Calculated properties

When In3GaN2As2 (Cmm2) is calculated with PBEsol (remark: without LO-TO splitting), the maximum zone-center phonon frequency (no LO-TO splitting) is 459 cm-1.
When SO2Cl2 (sulfuryl chloride) (Fdd2) (under 6 GPa pressure) is calculated with r²SCAN+D3(BJ) (remark: without LO-TO splitting), the maximum zone-center phonon frequency (no LO-TO splitting) is 1433 cm-1.
We ran PBEsol on RbCsCaH4 (I4mm) (remark: without LO-TO splitting) and found that its maximum zone-center phonon frequency (no LO-TO splitting) is 1116 cm-1.
When CaFe2Al3 (P4/mmm) is calculated with MACE-MPA-0 (machine-learned potential) (remark: without LO-TO splitting), the maximum zone-center phonon frequency (no LO-TO splitting) is 278 cm-1.